r2SCAN predicts that Gd4BiO4Br (P42/mmc) has a largest atomic moment of 6.85 μB, a magnetisation of 0.00 T and a lead of parallel spins over the best other order of -6 meV per magnetic atom.